We ran r²SCAN on Al1 Co1 Hf1 Ru1 [F-43m] (on the lattice of HfRuIrAl) and found that its net magnetic moment μ is 0.0 μB/atom. When InAl2B2N5 [Imm2] (+1.5% uniaxial strain along [001]) is calculated with r²SCAN, the volume is 9 Å3/atom.